{"compound": "clean (0001) face of Al₂O₃ in the alpha phase", "system": "surface Al atom (bonded to 3 O, and to C of the adsorbate; 0.3 Å above the adsorbate-free surface's top heavy atom) beside reacted AlMe2(OiPr) (split into C4H10AlO (on Al and O) and CH3 (on Al)), surface coverage 0.73 nm⁻²", "method": "r2SCAN ΔSCF on r2SCAN+rVV10 geometries", "remark": "its lab check passed, but had no case like this; other products may be lower", "XPS chemical shift of Al 2p3/2 from the substrate component [eV]": 0.58, "Al 2p3/2 initial-state shift vs. the substrate line [eV]": 0.31, "final-state (screening) contribution to the Al 2p3/2 binding energy shift from the substrate line [eV]": 0.27}